DFT results

1. Zn3O(SO4)2 (zinc oxysulfate) in P21/m, #11, In dopant on a Zn site, site 2a at 0 0 0: DFT-HSE06 transition level ε(+1/−1) measured from the VBM 4.42 eV, transition level ε(+1/−1) measured down from the CBM 1.20 eV
2. Cu2MgSnTe4 in I-4, Nd on Cu's site, site 2c at 0 0.5 0.25: r2SCAN+rVV10 with HSE06 band edges (remark: further charges may be stable; 4f levels left out) transition level ε(+2/+1) measured from the VBM 0.36 eV, transition level ε(+2/+1) measured down from the CBM 0.35 eV, transition level ε(+1/0) measured from the VBM 0.39 eV, transition level ε(+1/0) measured down from the CBM 0.32 eV
3. Sr2ZnWO6 in P21/c, Li on Sr's site: DD-RSH-CAM (remark: The perfect crystal gains by a distortion that a defect or a carrier set off in another calculation, so it is probably unstable at 0 K, and these numbers are for the undistorted form) transition level ε(+1/−1) measured from the VBM 1.91 eV, transition level ε(+1/−1) measured down from the CBM 3.93 eV
4. AgCu2PS4 in I-42m, Cu vacancy: r2SCAN with HSE06 band edges transition level ε(0/−1) measured from the VBM 0.10 eV, transition level ε(0/−1) measured down from the CBM 2.43 eV
5. InS (indium monosulfide) in R3m, #160, F dopant on a S site, site 3a at 0 0 0.29: DD-RSH-CAM transition level ε(+1/−1) measured from the VBM 1.55 eV, transition level ε(+1/−1) measured down from the CBM 0.47 eV
6. CdBeSe2 in Pna21, #33, Se vacancy, site 4a at 0.11 0.15 0.6: DD-RSH-CAM transition level ε(+2/0) measured from the VBM 1.66 eV, transition level ε(+2/0) measured down from the CBM 1.64 eV
7. BeGeP2 in I-42d, #122, Li dopant on a Be site: r2SCAN with HSE06 band edges transition level ε(0/−1) measured from the VBM 0.06 eV, transition level ε(0/−1) measured down from the CBM 1.56 eV
8. HfZrO4 in Pc, Mg on Hf's site next to Sr on Hf's site, an ordered alloy: DFT-r2SCAN (remark: the host may rearrange around Mg_Hf–Sr_Hf(+2); the host may rearrange around Mg_Hf–Sr_Hf(+1)) transition level ε(+2/+1) measured from the VBM -0.17 eV